DFT results

| Formula | Symmetry | Case | Theory | Remark | Result | lab value |
|---|---|---|---|---|---|---|
| Ti3Rh5 | P21/m | - | DFT-r2SCAN | - | density 9.50 g/cm³; energy above competing phases 12 meV/atom; cohesive energy 5.98 eV/atom; states at Fermi level 0.52 per eV per atom | - |
| NaZn3ScO5 | P3m1 | - | DFT-HSE06 | - | net magnetic moment 0.00 μB per atom | - |
| NiCu2Zn | P4/mmm | - | DFT-r2SCAN | - | calculated band gap 0.00 eV | - |
| GaCr3S6 | R3 | - | r2SCAN, averaged at 300 K | - | mean hole mass 1.24 mₑ | - |
| A15 Mo3Ge | - | - | DFT-r2SCAN | - | formation energy -0.15 eV per atom | formation enthalpy -21 kJ/mol, or -0.0544 eV/atom |
| Zr(BO3)F | Pmma | - | DFT-HSE06 | - | formation energy -3.20 eV per atom | - |
| YSnGe | Cmcm | - | DFT-PBEsol | - | resistivity at 300 K of a square wire 8 nm wide 22.5 μΩ cm | - |
| CuZn2AlS4 | I-4 | - | DFT-r2SCAN | - | density 3.83 g/cm³; energy above competing phases 3 meV/atom; cohesive energy 3.75 eV/atom | - |
| ordered GeTe0.25Se0.75 | P3m1 | - | r2SCAN+D4 | - | holes' least distance to the next band, among the states near their edge 0.37 eV; hole mass in the lightest direction 0.52 mₑ; hole mass in the heaviest direction 0.93 mₑ; holes' distance to the next band at their edge 0.90 eV; mean hole mass within the layers 0.52 mₑ | - |
| Sr2BeN2 | I4/mmm | - | r2SCAN+rVV10 | - | formation energy -1.03 eV per atom | - |
| RbAuTe | Pmma | - | r2SCAN+rVV10 | - | density 6.41 g/cm³; energy above competing phases -52 meV/atom; cohesive energy 3.12 eV/atom | - |
| RbHg2PBr2 | P-4m2 | - | r2SCAN+rVV10 | - | holes' distance to the next band at their edge 0.73 eV; electrons' least distance to the next band, among the states near their edge 1.40 eV; holes' least distance to the next band, among the states near their edge 0.33 eV; distance from the electrons' edge to the other spin's 0.00 eV; distance from the holes' edge to the other spin's 0.00 eV | - |
| Na5SbF4 | P-3m1 | - | r2SCAN+rVV10 | - | formation energy -2.41 eV per atom | - |
| Zr2NbCN2 | I4/mmm | - | the learned potential PET-MAD, at its own relaxed structure and not DFT's | - | volume in a learned potential, at its own relaxed structure 11.98 Å³ per atom; formation energy in a learned potential, at its own relaxed structures -1.497 eV per atom; energy above rivals in a learned potential, at its own relaxed structures 15 meV per atom | - |
| CaZn2 | P6/mmm | - | r2SCAN, for the best-conducting or the mean polarisation | above a zero of ε1 at 3.58 eV that is too damped to count | energy of the lowest plasmon for the best-conducting or the mean polarisation 10.99 eV | - |
| CaCdB8O14 | Pm | - | at 0 K, r2SCAN | - | largest clamped Pockels coefficient r 2.87 pm/V; clamped n³r in the best direction 16.3 pm/V; largest clamped n³r over the permittivity along the field 1.37 pm/V | - |
| ordered TlI0.5Br0.5 | Fm-3m | - | rev-vdW-DF2 | - | density 7.44 g/cm³; energy above competing phases 11 meV/atom | - |
| CsBaF3 | R3c | - | DFT-r2SCAN | - | electronic permittivity 2.17; lowest optical vibration at Γ 49 cm⁻¹; highest vibration at Γ, with the longitudinal shift 377 cm⁻¹ | - |
| Tl2Ge2Te3 | C2 | - | r2SCAN+rVV10 | - | formation energy -0.12 eV per atom | - |
| fluorite-type lutetium dihydride | Fm-3m | - | r2SCAN+rVV10 | - | net magnetic moment 0.00 μB per atom | - |
| Cu3InSe4 | I-42m | - | DFT-PBEsol | - | calculated band gap 0.00 eV | - |
| Ca2IrSiI | R3m | - | DFT-r2SCAN | - | formation energy -1.16 eV per atom | - |
| CsBrF2 | C2/m | - | r2SCAN+rVV10 | - | bulk modulus 22 GPa | - |
| La2NiOsSi6 | Amm2 | - | DFT-PBEsol | - | density 6.70 g/cm³; states at Fermi level 0.38 per eV per atom | - |
| Hf4CN3 | Pm-3m | - | DFT-r2SCAN | - | least plasma energy over polarisations 7.54 eV; share of sunlight that a flat surface absorbs 19 %; plasmonic quality −ε1/ε2 at 800 nm 5.27; reflectance at 800 nm 93 %; transmittance of daylight through a film 10 nm thick 67 %; contrast of the reflectance between polarisations at 800 nm 0 points | - |
| SrRh2GeSi | I4mm | - | DFT-PBEsol | - | net magnetic moment 0.00 μB per atom | - |
| Cs2AgPSe4 | C2 | - | r2SCAN+rVV10 | - | calculated band gap 1.92 eV | - |
| Ba6CdSn3Nb2O18 | I4mm | - | DFT-HSE06 | - | calculated band gap 3.47 eV | - |
| Be2PtSe3 | Cc | - | DFT-HSE06 | - | calculated band gap 0.00 eV | - |
| ordered Ga0.5Al0.5S | P3m1 | temperature: 300, bands: hse06, carriers: holes, doping: 19 | strained cells' stresses (r2SCAN+rVV10) | - | longitudinal modulus, as AMSET was given it 63 GPa | - |
| PbHg2SeS2 | C2 | - | HSE06+D3 | - | formation energy -0.35 eV per atom | - |
| Ca3N2H4 | R-3m | - | r2SCAN+rVV10 | - | density 2.40 g/cm³; cohesive energy 3.68 eV/atom | - |